First-principles data

[LDA] scandium monoselenide (ScSe) (#225), on the lattice of ScS: DOS within ~0.2 eV of E_F = 0.451 states/eV per atom, average electron speed at the Fermi level = 8.106 10⁵ m/s, arithmetic mean of the Voigt and Reuss shear moduli = 72.19 GPa, Young's modulus (Voigt–Reuss–Hill average) = 190.3 GPa, single-crystal elastic constant C11 = 438.2 GPa, single-crystal elastic constant C12 = 42.29 GPa
[PBEsol] Al₁₂Ta (#204): mean atomic volume = 17.0 Å3/atom
[PBE+D3] Ga₆P₅As (#156): electron effective mass = 0.10 m₀
[PBEsol] In₂Sc₅N₇ (#139): mean atomic volume = 11.6 Å3/atom
[PBE] Sn₂Ag₃Ni₃ (#115), -3% biaxial strain in the (110) plane: mean atomic volume = 15.9 Å3/atom
[PET-OMat-S (machine-learned potential)] wurtzite SiGe: relative energy E_rel (reference: Cm structure) = 16.04 meV/atom
[PBEsol] Sc3In3GaN7 (R3m), +1.5% biaxial strain in the (0001) plane: unit-cell edge length a = 3.248 Å, c lattice constant = 54.22 Å, volumetric mass density = 6.509 g/cc, average nearest-neighbor distance ⟨d_NN⟩ = 2.259 Å, shortest Ga–neighbor distance in the first coordination shell = 2.201 Å, largest Ga–ligand distance in the first coordination shell = 2.204 Å
[PBE] TiNa₃F₈ (#63): calculated band gap = 0.00 eV
[PBE+D3(BJ)] VMoS₄ (#187), -0.5% biaxial strain in the (0001) plane: mean atomic volume = 16.7 Å3/atom
[PBEsol] InLi₅N₂Te (#123): calculated E_g (direct) = 0.917 eV
[PBEsol] Mg3Pd3As4 (P-43m), -0.8% uniaxial strain along [111]: mean atomic volume = 20.8 Å3/atom
[GW (G0W0@PBE)] Zn₃CdS₃Se (#160), +3% biaxial strain in the (0001) plane: calculated band gap = 2.09 eV